First-principles data

At the PBEsol level, SiO2 (space group I-4m2) (+1.5% biaxial strain in the (100) plane, other dimensions held) shows a mean distance to the nearest neighbour of 1.632 Å, a shortest distance from Si to its first shell of neighbours of 1.626 Å and a longest distance from Si to its first shell of neighbours of 1.642 Å. According to SevenNet-l3i5 (machine-learned potential), In2Ga3AlN6 (space group Cm) has a volume of 12.9 Å³/atom.